Crystal & Symmetry & Case & Method & Remark & Result & observed \\
\hline
Hg2SeS & P-4m2 & - & DFT (PBEsol) & - & theoretical density 7.809 g cm⁻³; average nearest-neighbor distance 2.584 angstrom; average distance from Se to its 4 nearest neighbors 2.650 angstrom; average distance from S to its 4 nearest neighbors 2.563 angstrom & - \\
SrLi3 & Pm-3m & - & DFT (PBEsol) & - & theoretical density 1.465 g cm⁻³; average nearest-neighbor distance 3.515 angstrom; average distance from Sr to its 12 nearest neighbors 3.515 angstrom; average distance from Li to its 12 nearest neighbors 3.515 angstrom & - \\
RbTcF6 & Fm-3m & +1% biaxial strain in the (110) plane & DFT (r2SCAN) & - & theoretical density 2.390 g cm⁻³; average nearest-neighbor distance 1.991 angstrom; shortest bond length from Rb to its first coordination sphere 2.801 angstrom; largest Rb–ligand distance in the first coordination shell 2.849 angstrom; ε_⊥ (normal to the (110) plane) -1.047 % & - \\
RbBrF2 & P63/mmc & - & DFT (r2SCAN) & - & theoretical density 3.125 g cm⁻³; average nearest-neighbor distance 2.190 angstrom; cell length a 4.609 angstrom; unit cell dimension c 11.75 angstrom; mean distance d_avg of the 6 nearest atoms from the Rb site 2.829 angstrom & - \\
LiTaPtCd & F-43m & - & DFT (r2SCAN) & - & theoretical density 12.96 g cm⁻³; average nearest-neighbor distance 2.742 angstrom; cell length a 6.333 angstrom; mean distance d_avg of the 8 nearest atoms from the Cd site 2.742 angstrom & - \\
NaScS2O8 & P-3m1 & - & DFT (r2SCAN) & - & theoretical density 2.763 g cm⁻³; average nearest-neighbor distance 1.612 angstrom; cell length a 5.211 angstrom; unit cell dimension c 6.647 angstrom; mean distance d_avg of the 12 nearest atoms from the Na site 2.804 angstrom & - \\
HgAl2PbCl4 & C2/m & - & DFT (r2SCAN) & - & theoretical density 4.762 g cm⁻³; average nearest-neighbor distance 2.432 angstrom; cell length a 11.96 angstrom; length of lattice vector b 3.215 angstrom; unit cell dimension c 12.41 angstrom; conventional unit cell angle β 118.0 deg & - \\
KB2BiO6 & R-3 & - & DFT (r2SCAN) & - & theoretical density 4.513 g cm⁻³; average nearest-neighbor distance 1.583 angstrom; cell length a 4.990 angstrom; unit cell dimension c 18.72 angstrom; mean distance d_avg of the 6 nearest atoms from the Bi site 2.107 angstrom & - \\
Hf6TeSe3 & Amm2 & - & r2SCAN+D3(BJ) & - & theoretical density 10.76 g cm⁻³; average nearest-neighbor distance 2.757 angstrom; cell length a 5.046 angstrom; length of lattice vector b 5.045 angstrom; unit cell dimension c 17.40 angstrom; average distance from Te to its 5 nearest neighbors 2.926 angstrom & - \\
Pd2CuSn & Fmmm & - & DFT (r2SCAN) & - & theoretical density 10.70 g cm⁻³; average nearest-neighbor distance 2.747 angstrom; average distance from Sn to its 12 nearest neighbors 2.795 angstrom & Pd2CuSn (cabriite, Pmmm): density 10.73 g/cm³ (X-ray density) \\
Ca6SeTeS4 & C2 & - & hybrid DFT (HSE06) & - & theoretical density 3.163 g cm⁻³; average nearest-neighbor distance 2.847 angstrom; cell length a 7.185 angstrom; length of lattice vector b 12.44 angstrom; unit cell dimension c 7.163 angstrom; conventional unit cell angle β 109.4 deg & - \\
MgCd3 & Pm-3m & - & DFT (r2SCAN) & - & theoretical density 7.124 g cm⁻³; average nearest-neighbor distance 3.100 angstrom; cell length a 4.384 angstrom; mean distance d_avg of the 12 nearest atoms from the Cd site 3.100 angstrom & - \\
TiAgCo4 & F-43m & - & DFT (r2SCAN) & doubtful & theoretical density 8.515 g cm⁻³; average nearest-neighbor distance 2.509 angstrom; cell length a 6.734 angstrom; mean distance d_avg of the 16 nearest atoms from the Ag site 2.824 angstrom & - \\
CaLa2Se4 & Fd-3m & - & DFT (r2SCAN) & - & theoretical density 4.359 g cm⁻³; average nearest-neighbor distance 2.911 angstrom; cell length a 12.45 angstrom; mean distance d_avg of the 4 nearest atoms from the Ca site 2.868 angstrom & - \\
LiAgAl2Te4 & I-4 & - & DFT (r2SCAN) & - & theoretical density 4.639 g cm⁻³; average nearest-neighbor distance 2.669 angstrom; cell length a 6.376 angstrom; unit cell dimension c 11.96 angstrom; mean distance d_avg of the 4 nearest atoms from the Al site 2.631 angstrom & - \\
Pt2Mg3In & Pn-3m & - & DFT (r2SCAN) & - & theoretical density 7.760 g cm⁻³; average nearest-neighbor distance 2.718 angstrom; cell length a 6.277 angstrom; average distance from In to its 4 nearest neighbors 2.718 angstrom; average distance from Mg to its 4 nearest neighbors 2.718 angstrom & - \\
IrCuAl2 & Fm-3m & - & DFT (r2SCAN) & - & theoretical density 9.657 g cm⁻³; average nearest-neighbor distance 2.586 angstrom; cell length a 5.972 angstrom; mean distance d_avg of the 8 nearest atoms from the Cu site 2.586 angstrom & - \\
tantalum monoarsenide (TaAs) & R3m & - & DFT (r2SCAN) & - & theoretical density 12.07 g cm⁻³; average nearest-neighbor distance 2.610 angstrom; cell length a 3.433 angstrom; unit cell dimension c 20.69 angstrom; mean distance d_avg of the 6 nearest atoms from the Ta site 2.627 angstrom & - \\
ZrCuZn2 & F-43m & - & DFT (r2SCAN) & - & theoretical density 7.800 g cm⁻³; average nearest-neighbor distance 2.703 angstrom; cell length a 6.242 angstrom; mean distance d_avg of the 8 nearest atoms from the Cu site 2.703 angstrom & - \\
Li4BaP2 & R-3m & - & DFT (PBEsol) & - & theoretical density 2.893 g cm⁻³; average nearest-neighbor distance 2.628 angstrom; cell length a 4.318 angstrom; unit cell dimension c 24.21 angstrom; mean distance d_avg of the 7 nearest atoms from the P site 2.612 angstrom & - \\
Zn2SSe & P3m1 & - & DFT (r2SCAN) & - & theoretical density 4.752 g cm⁻³; average nearest-neighbor distance 2.364 angstrom; cell length a 3.901 angstrom; unit cell dimension c 6.412 angstrom; min. NN distance for Zn 2.333 angstrom & - \\
SbGaSSe2 & R3m & - & HSE06+D3 & - & theoretical density 4.895 g cm⁻³; average nearest-neighbor distance 2.480 angstrom; cell length a 3.911 angstrom; unit cell dimension c 29.32 angstrom; mean distance d_avg of the 6 nearest atoms from the Sb site 2.787 angstrom & - \\
TaW3Nb2 & Cmm2 & - & DFT (r2SCAN) & - & theoretical density 15.07 g cm⁻³; average nearest-neighbor distance 2.752 angstrom; cell length a 3.211 angstrom; length of lattice vector b 4.562 angstrom; unit cell dimension c 13.81 angstrom; first-shell ⟨d⟩ at the Nb site 2.962 angstrom & - \\
lanthanum trialuminide (LaAl3) & Pm-3m & - & DFT (r2SCAN) & - & theoretical density 4.168 g cm⁻³; average nearest-neighbor distance 3.140 angstrom; cell length a 4.441 angstrom; min. NN distance for Al 3.140 angstrom & LaAl3 (P63/mmc): density 4.12 g/cm³ (X-ray density) \\
W2V4C5Si & P3m1 & - & DFT (r2SCAN) & - & theoretical density 8.835 g cm⁻³; average nearest-neighbor distance 2.148 angstrom; cell length a 2.863 angstrom; unit cell dimension c 17.47 angstrom; first-shell ⟨d⟩ at the V site 2.120 angstrom & - \\
zinc aluminum telluride (ZnAl2Te4) & Fd-3m & - & DFT (r2SCAN) & - & theoretical density 5.423 g cm⁻³; average nearest-neighbor distance 2.704 angstrom; cell length a 11.55 angstrom; min. NN distance for Zn 2.666 angstrom & ZnAl2Te4 (phase not stated): density 4.95 g/cm³ (defect chalcopyrite structure uncertain) \\
Zr2TaNb5Se12 & P1 & - & hybrid DFT (HSE06) & - & theoretical density 6.150 g cm⁻³; average nearest-neighbor distance 2.563 angstrom; cell length a 8.141 angstrom; length of lattice vector b 8.143 angstrom; unit cell dimension c 8.145 angstrom; first-shell ⟨d⟩ at the Se site 2.661 angstrom & - \\
ScZrIn & I4mm & - & DFT (PBEsol) & - & theoretical density 6.276 g cm⁻³; average nearest-neighbor distance 3.089 angstrom; cell length a 3.282 angstrom; unit cell dimension c 12.34 angstrom; mean distance d_avg of the 12 nearest atoms from the In site 3.154 angstrom & - \\
CaInSeS & R3m & - & DFT (r2SCAN) & - & theoretical density 4.477 g cm⁻³; average nearest-neighbor distance 2.877 angstrom; cell length a 4.071 angstrom; unit cell dimension c 20.61 angstrom; mean distance d_avg of the 6 nearest atoms from the In site 2.927 angstrom & - \\
MgLi2TiSe4 & I-4 & - & DFT (r2SCAN) & - & theoretical density 3.344 g cm⁻³; average nearest-neighbor distance 2.464 angstrom; cell length a 5.935 angstrom; unit cell dimension c 11.33 angstrom; average distance from Li to its 4 nearest neighbors 2.584 angstrom & - \\
Al7As6Sb & R3m & - & DFT (r2SCAN) & - & theoretical density 3.794 g cm⁻³; average nearest-neighbor distance 2.470 angstrom; cell length a 4.064 angstrom; unit cell dimension c 69.78 angstrom; mean distance d_avg of the 4 nearest atoms from the Al site 2.491 angstrom & - \\
NaAlHfO4 & I-4 & - & DFT (r2SCAN) & - & theoretical density 4.299 g cm⁻³; average nearest-neighbor distance 1.875 angstrom; cell length a 5.245 angstrom; unit cell dimension c 8.213 angstrom; mean distance d_avg of the 4 nearest atoms from the Hf site 1.950 angstrom & - \\